At the rVV10 level, MoWO6 (space group Pm, #6) shows a B0 of 65 GPa. According to DFT (LDA), a S_i^0 center in GaInS2 (space group P-6m2, #187) (32 atoms per supercell) has a calculated maximum gap around the Fermi energy of 0.643 eV and a calculated energy of the lowest unoccupied state relative to the highest occupied state of 0.643 eV. According to DFT-PBEsol, the (10-10) face of ZnMgO2 (space group R-3m, #166) (slab thickness = 4.3 Å) has a conduction band minimum below the vacuum level of 3.19 eV. At the MACE-MPA-0+D3(BJ) (machine-learned potential) level, a C_i^0 center in SnSi4C5 (space group R3m, #160) (relative to the pure elements, supercell of 30 atoms) shows a ΔEf of 3.29 eV.